{"compound": "Cu2HgGeSe3Te", "space_group": "Cm", "system": "+3.6% [010] uniaxial strain", "method": "vdW-DF-cx", "electronic density of states near the Fermi level (within about 0.2 eV) [states/eV per atom]": 0.079}